Formula; Case; Theory; Remark; Result
alpha-Al2O3; Ni interstitial defect, charge -1, spin 1/2, about C1 symmetry, nucleus: Al with 5 O at 1.79 to 2.15 Å and 1 Ni at 2.18 Å, 2.18 Å from the atom with the most spin; HSE06; this charge is never the stable one; "²⁷Al nuclear quadrupole coupling constant (NQCC) -10.2 MHz; EFG asymmetry parameter η 0.39; atomic spin population (Voronoi partitioning) 0.026 electrons; PAW-sphere s spin population of the atom 0.012 electrons; p-projected spin magnetization within the atom's PAW sphere 0.005 electrons; integrated d spin density inside the atomic PAW sphere 0.001 electrons"
AlN; complex formed by Al-site Zr and Al-site Zr, charge +1, spin 1/2, about Cs symmetry, nucleus: Al with 4 N at 1.86 to 1.91 Å, 3.11 Å from the atom with the most spin; DD-PBE0 on HSE06 geometries; -; "²⁷Al nuclear quadrupole coupling constant (NQCC) -3.43 MHz; atomic spin population (Voronoi partitioning) 0.058 electrons"